Simulation summary

Calculations on the polar Pca2₁ phase of HfO2 with 6.25 cat.% Sc and compensating vacancies on 1.56% of O sites ((001) epitaxial film, -1% biaxial strain, alloy modeled by one Hf30Sc2O63 SQS) with PBEsol (remark: not checked against measurements) yield a theoretical band gap (counting any defect levels) of 3.51 eV.
With CCSD(T)//PBE0-D3(BJ), we obtain for the gas-phase reaction [InCl2(SH)]2 → 2 InCl2(SH) (remark: not checked against measurements) a dissociation enthalpy at 298 K of 139.9 kJ/mol.
With r²SCAN-D4/SMD//B3LYP-D4, we obtain for the aqueous cleavage of the Si-H bond of Si(AsH2)(SiH3)(OH)-H (a cluster model of silicon with arsenic) by water (3 further explicit waters, in pure water, an alternative to the lowest path found, associative path) (remark: this method missed its lab check) a Gibbs energy barrier at 25 °C (largest rise from the reactants or any minimum reached first) of 92.8 kJ/mol.
Calculations on the reaction H2 → H* + H* (opening one of the surface's Si-Si bonds) on 2×1-reconstructed Si(100) with both atoms of each dimer terminated by one H apiece (in-plane cell area 1.18 nm², pressure of the gas 10 Pa) with transition-state theory on rev-vdW-DF2//r²SCAN+rVV10 (remark: r2SCAN+rVV10 missed its lab check on barriers) yield a Arrhenius activation energy of the reaction from the adsorbed state (250 °C) of 2.42 eV, a log10 of the rate constant of the reaction from the adsorbed state in s⁻¹ (250 °C) of -12.7, a log10 of the reverse rate constant in s⁻¹ (250 °C) of -11.3 and a log10 of the reaction probability per collision (250 °C) of -25.5.
Calculations on an S vacancy with added 2 F near the interface of amorphous SiO2 on monolayer MoS2 (1.5 Å from interface 1, on the MoS2 monolayer side) with TASK (remark: one site in one model; shallow levels aren't counted; a nearby site is lower; a lower state of another sort isn't counted; the defect moves or rebonds away from this site; includes a wider rearrangement of the stack) yield a stable charge with the Fermi level at the VBM of monolayer MoS2 of 0.00 e and a stable charge with the Fermi level at the CBM of monolayer MoS2 of -1 e.
With RPBE//r²SCAN+rVV10, we obtain for the etch step (*GeH)(*Si)2SiH + H2O(g) → (*Si)2SiH(OH) + *GeH2 (H2O breaking the Si-Ge dimer bond) on (2×1) Si0.5Ge0.5(100) with one hydrogen atom chemisorbed on each atom of the surface dimers (scission of the 2.46 Å bond at the Si center initially coordinated by one H (1.49 Å), two Si (2.35, 2.36 Å) and one Ge (2.46 Å), 1.22 nm² cell) (remark: r2SCAN+rVV10 missed its lab check on barriers; one random arrangement of the alloy) an activation barrier (from the adsorbed state) of 1.20 eV, a transition-state energy (relative to the separated reactants) of 1.28 eV, a reverse barrier of 1.49 eV and an overall barrier (largest rise from any state to a later one) of 1.28 eV.
Calculations on an extra Mg atom in amorphous SiO2 with one OH group to six Si (charge +1, Fermi level at mid-gap, mean over cells' lowest sites) with r²SCAN+rVV10 on r²SCAN geometries (remark: not checked against measurements; the glass is a bond-switching model) yield a solution energy (against bulk Mg) of -0.08 eV and a solution energy (against a free Mg atom) of -1.89 eV.
With transition-state theory on optB88-vdW//r²SCAN+rVV10, we obtain for the reaction N-H* + SiH4 → N-SiH3* + H2 on NH2/OH/NH-terminated amorphous Si2N2O (1.7, 3.4 and 3.4 groups/nm², respectively) (in-plane cell area 1.18 nm², pressure of the gas 10 Pa) (remark: r2SCAN+rVV10 missed its lab check on sticking probabilities; its edge-sharing tetrahedra may be unusually reactive; one patch of a glass that a learned potential made; the slab has a lower form; with estimated vibrations) a log10 of the rate constant of the reaction from the adsorbed state in s⁻¹ (250 °C) of -3.0.
Calculations on gaseous AsHBr (name: bromohydridoarsenic) with ωB97M-V//ωB97X-D3(BJ) yield a As 4p share of the orbital emptied by vertical ionization of 81 %, a Br 4p share of the orbital emptied by vertical ionization of 18 % and a root-mean-square radius of the orbital emptied by vertical ionization of 1.7 Å.
With PBE0-D3(BJ), we obtain for gaseous Sc(hfac)3 (hfac: hexafluoroacetylacetonato) a dipole moment of 0.01 D, a HOMO energy of -8.34 eV, a theoretical HOMO-LUMO gap of 4.77 eV, a zero-point energy of 531.1 kJ/mol, a standard entropy at 298 K of 959 J/(mol K) and a harmonic wavenumber of the strongest infrared band of 1699 cm-1.
With r²SCAN with spin–orbit coupling + Boltzmann transport with a constant relaxation time, we obtain for PbAu5K3 [Imma] (r²SCAN meta-GGA geometry, axes labelled b, c, a from longest to shortest) (remark: the same calculation in r2SCAN missed its lab check on Hall coefficients for a constant mean free path; a component's sign depends on the scattering that is assumed; so anisotropic that a polycrystal's value can lie far from the mean) an ordinary weak-field Hall coefficient at 295 K (negative if electron-like) (field along a) of -31.2 ×10⁻¹⁰ m³/C, an ordinary weak-field Hall coefficient at 295 K (negative if electron-like) (field along b) of 16.2 ×10⁻¹⁰ m³/C, an ordinary weak-field Hall coefficient at 295 K (negative if electron-like) (field along c) of -8.99 ×10⁻¹⁰ m³/C and an ordinary weak-field Hall coefficient at 295 K (negative if electron-like) (averaged over directions) of -8.01 ×10⁻¹⁰ m³/C.
With HSE06 ΔSCF on r²SCAN geometries, we obtain for an O atom (neighbours Ga at 1.92 Å (which has 6 O), In at 2.01 Å (5 O), In at 2.28 Å (6 O); 2.87 Å from the defect) at an O vacancy holding one H (charge +1; as H on metal; the missing O was bonded to 1 In, 1 Ga and 2 Zn; nearest metals Zn at 1.9 Å, Zn at 1.9 Å, In at 2.3 Å, Ga at 2.9 Å and Ga at 3.6 Å) in amorphous oxide with a metal composition of In:Ga:Zn = 1:1:2 (remark: not checked against measurements; a learned potential made the glass; without the cell's charged background, about 0.2 eV higher per unit of positive charge) a core-level O 1s binding-energy shift (relative to its element's mean in the defect-free film) of -0.96 eV.
With PBE0-D3(BJ)//ωB97X-D3(BJ), we obtain for gaseous ScCl3(OMe2) (name: trichloro(dimethyl ether)scandium) (remark: not checked against measurements) a vertical ionization energy of 10.38 eV, an adiabatic ionization energy of 9.76 eV, an adiabatic electron affinity of 0.61 eV and an anion vertical detachment energy of 1.37 eV.
Calculations on polar orthorhombic (Pca21) ZrO2 with Y on 6.25% of the cation sites and compensating vacancies on 1.56% of the O sites ((111) film at 0% biaxial strain, one quasi-random Zr30Y2O63 cell, single domain, axis 1 the long one and 3 along the polarization as counted from fluorite) with r²SCAN+rVV10 (remark: not checked against measurements) yield an elastic constant C11 of 358 GPa, an elastic constant C22 of 375 GPa, an elastic constant C33 of 370 GPa, an elastic constant C23 of 125 GPa, an elastic constant C13 of 112 GPa and an elastic constant C12 of 145 GPa.
With r2SCAN, we obtain for P42/nmc-phase Hf0.5Zr0.5O2 with 6.25% Sc cation substitution, charge-compensated by vacancies on 1.56% of O sites, plus uncompensated vacancies on another 3.12% of O sites (stress-free, Hf15Zr15Sc2O61 SQS supercell, one configuration) (remark: not checked against measurements; the tetragonal cell is distorted, and is tetragonal only on average) a mean optical permittivity of 5.20.
Calculations on Mg-doped SrHfO3 perovskite (1 Mg replacing Sr per 8 f.u.) (stress-free, space group Pm, pseudocubic axes a ≤ b ≤ c) with PBEsol on r²SCAN+rVV10 geometries (remark: not checked against measurements) yield a mean Born effective charge of Hf along a of 5.73 e, a mean Born effective charge of Hf along b of 5.58 e, a mean Born effective charge of Hf along c of 5.63 e, a mean Born effective charge of O along a of -2.73 e, a mean Born effective charge of O along b of -2.67 e and a mean Born effective charge of O along c of -2.69 e.